DFT results

| crystal | space group | method | density of states within about 0.2 eV of the Fermi energy [states/eV per atom] | average electron speed at the Fermi level [10⁵ m/s] |
|---|---|---|---|---|
| TaTiLi2 | #25 | RPBE | 0.679 | 4.118 |